Crystal & System & Method & Remark & Adsorption energy before reaction (negative if bound) [eV] & Reaction energy (from the separated reactants to the separated products) [eV] & Reaction energy (from the separated reactants to the separated products, at the best site found) [eV] & Reaction energy (from the separated reactants to the adsorbed products, before desorption) [eV] & Desorption energy of the gaseous product [eV] \\
\hline
alpha-cristobalite SiO$_2$ (101) surface, single silanol coverage 4.9 /nm² & reaction O-H* + W(NtBu)2(NMe2)2 → O-W(NtBu)2(NMe2)* + HNMe2 (first ligand exchange), in-plane supercell area 1.63 nm² & rev-vdW-DF2//r2SCAN+rVV10 & not checked against measurements & -1.06 & -1.01 & -1.18 & -1.50 & 0.49 \\